Computed values

r2SCAN gives O diffusion along the Σ13 (431)[-111] symmetric tilt grain boundary in bcc W (remark: this method missed its lab check) a migration barrier of the interstitial O (along [-111]) of 0.89 eV and a migration barrier of the interstitial O (along [2-57]) of 1.68 eV.